Simulation summary

Within GW (G0W0@PBEsol), ordered Cs$_{0.5}$Rb$_{0.5}$LiHgTe$_{2}$ (space group Cmm2) is found to have a calculated smallest valence-to-conduction band gap at the same k-point of 2.724 eV.

Within optB88-vdW, NbCo$_{3}$Al$_{2}$ (space group P4/mmm) is found to have a calculated electronic band gap of 0.00 eV.

Within rVV10, PbMgSe$_{2}$ (space group R3m) is found to have a formation energy from the elements of -0.82 eV/atom.

Within r2SCAN meta-GGA, Sc$_{2}$AgIn (space group Fm-3m) is found to have a DOS near E$_{F}$ (about ±0.2 eV) of 0.740 states/eV per atom and a mean carrier speed at the Fermi energy of 2.851 10⁵ m/s.